Simulation summary

Task: estimate the DFT-PBEsol result for rhombohedral InAl4P4Sb (R3m).
Answer: cell volume per atom 23.0 Å3/atom

Q: What does r²SCANh give for orthorhombic Na3TaS2Se2 (Fmm2)?
A: The calculated band-gap energy is 2.79 eV.

Q: What does SevenNet-0+D3(BJ) (machine-learned potential) give for KCdSbCl6 (P312) (-2% biaxial strain in the (0001) plane)?
A: The cell volume per atom is 29.8 Å3/atom.

Q: What does DFT-HSE06 give for orthorhombic TaIrZn (Imm2)?
A: The cell volume per atom is 15.1 Å3/atom.

Q: What does HSE06+D3 give for monoclinic GeIBr2 (C2/m)?
A: The calculated band-gap energy is 3.25 eV.

Task: estimate the TM result for trigonal KLiCdO2 (P3m1).
Answer: calculated direct gap E_g,dir 1.259 eV

Q: What does LDA (VWN) give for rhombohedral tin disulfide (R-3m) (cell parameters taken from ZrS2)?
A: The calculated band-gap energy is 0.86 eV.
Measurements on SnS2 (P-3m1) find a band gap of 2.1 eV (n-type).

Task: estimate the DFT (LDA) result for cubic SrHfIrAl (F-43m).
Answer: effective mass of electrons 0.77 m₀

Q: What does DFT-HSE06 give for orthorhombic Sr2Bi3 (Immm) (cell parameters taken from Ba2Bi3)?
A: The DOS near E_F (about ±0.2 eV) is 0.378 states/eV per atom.

Q: What does DFT (LDA) give for hexagonal Ru5Cu3 (P-6m2) (cell parameters taken from Ru5Pt3)?
A: The DOS near E_F (about ±0.2 eV) is 0.797 states/eV per atom.

Task: estimate the HSE06+D3(BJ) result for 1T-hafnium diselenide (-2.4% uniaxial deformation along [11-20], cell otherwise fixed).
Answer: calculated band-gap energy 0.54 eV
In experiments on unstrained HfSe2 (P-3m1), the band gap is 1.1 eV.

Q: What does PBEsol+DMFT give for cubic WFeCoSi (F-43m) (cell parameters taken from NbFeCoSi)?
A: The largest long-lived d-shell local moment in the paramagnetic state is 1.024 Bohr magnetons, the largest instantaneous d-shell magnetic moment is 1.897 Bohr magnetons and the quasiparticle mass renormalization is 2.379.